Simulation summary

LAK on r2SCAN geometries predicts that an O atom (bonded to 2 In, 1 Ga and 1 Zn; 3.34 Å from the defect) at an O vacancy (charge +2; the missing O was bonded to 3 In and 1 Ga; nearest metals In at 2.2 Å, Ga at 2.2 Å, In at 2.4 Å, In at 2.9 Å and Zn at 3.5 Å) in InGaZnO4 in the amorphous phase (remark: such values missed their lab check; a learned potential made the glass) has a quadrupole coupling C_Q of ¹⁷O of -2.03 MHz.